r2SCAN+rVV10 gives the coincidence interface of Ir(111) with O-terminated α-quartz SiO2(0001) (13:4 supercell match, relative rotation 13.9°, with the strain (-0.4% and -0.4%) applied to SiO2) (remark: not checked against measurements; an idealized interface; the partner has distorted; the bare oxygen-rich face may have a lower form) a work of cleaving inside the Ir, leaving its interfacial layer attached of 5.97 J/m². rev-vdW-DF2 gives V(C5H5)2 in the solid state (molecular solid, P21/c, 2 f.u. per primitive cell) (remark: this method missed its lab check on differences between like compounds; melting and decomposition are ignored; this method overstates metal-organics' vapor pressures, on average over tenfold; a very soft mode may overstate the entropy and pressure; this functional's sublimation energies depend on the pseudopotentials) a log10 of the vapor pressure in Pa (0 °C) of -0.5, a log10 of the vapor pressure in Pa (25 °C) of 0.7, a log10 of the vapor pressure in Pa (50 °C) of 1.8, a log10 of the vapor pressure in Pa (100 °C) of 3.4 and a sublimation temperature at a vapor pressure of 1 Torr of 333 K. transition-state theory on optB88-vdW//r2SCAN+rVV10 predicts that the reaction NH2* + aniline → NHPh* + NH3 on Si(100)-(2×1), with one NH2 and one H on each dimer, and every NH2 on the same side of the row (1.18 nm² cell, gas at 10 Pa) (remark: r2SCAN+rVV10 missed its lab check on sticking probabilities; with estimated vibrations) has a log10 of the net rate per site in s⁻¹, ignoring competing reactions (150 °C) of -9.3, a log10 of the net rate per site in s⁻¹, ignoring competing reactions (250 °C) of -7.8, a log10 of the net rate per site in s⁻¹, ignoring competing reactions (350 °C) of -6.8 and a log10 of the net rate per site in s⁻¹, ignoring competing reactions (450 °C) of -6.0. LAK ΔSCF on r2SCAN geometries predicts that an In atom (with a share of the trapped electrons; neighbours O at 2.07, 2.08 and 2.20 Å; nearest metal Zn at 3.06 Å; 2.7 Å from the defect) at interstitial H (charge -1; as a hydroxyl; nearest metals In at 2.6 Å, In at 2.6 Å, In at 2.6 Å, In at 2.7 Å and In at 3.4 Å) in a-InGaZnO (In:Ga:Zn = 10:1:1) (remark: not checked against measurements; a learned potential made the glass; it may ionize in a larger cell; metals trap two of the electrons, and in HSE06 such forms are almost never as stable as charge +1; without the cell's charged background, about 0.2 eV higher per unit of positive charge) has a core-level In 3d binding-energy shift (relative to its element's mean in the defect-free film) of -0.83 eV. RPBE predicts that the bcc W(110) / 12.3 B atoms per nm² / bcc W(110) junction (listed from the bottom up, close-packed rows parallel) (remark: the same calculation in r2SCAN missed its lab check; an idealized interface; the parted faces rebuild) has a work of separation (at the weakest cut) of 4.85 J/m². harmonic transition-state theory on rev-vdW-DF2 predicts that the Langmuir–Hinshelwood step RhCl(CO)2* + SiH3* → Rh(CO)2* + SiH3Cl* on the Si termination of RhSi(011) (structure type MnP, lattice constants b < a < c) (remark: this method missed its lab check on barriers; further bonds break past the saddle) has a log10 of the forward rate constant in s⁻¹ (200 °C, per site at unit coverages) of 3.5, a log10 of the forward rate constant in s⁻¹ (300 °C, per site at unit coverages) of 5.2, a log10 of the forward rate constant in s⁻¹ (400 °C, per site at unit coverages) of 6.5 and a log10 of the backward rate constant in s⁻¹ (300 °C, per site at unit coverages) of 8.3. r2SCAN+rVV10//rev-vdW-DF2 gives an adlayer of CoCp on Co(0001) (in-plane cell area 0.85 nm²) (remark: not checked against measurements; its magnetic state may differ from rev-vdW-DF2's) a mean formation energy per adsorbate (3.5 per nm², against Co(s), CH4(g) and H2(g)) of 5.80 eV and a mean formation energy per adsorbate (4.7 per nm², against Co(s), CH4(g) and H2(g)) of 6.16 eV. optB88-vdW//rev-vdW-DF2 predicts that the reaction Ta(N(CH3)2)* → Ta(CH3NCH2)* + H* on Si-terminated TaSi2(10-12) (remark: this method puts whole depositions too far uphill) has a reaction energy (each species adsorbed separately) of 0.15 eV.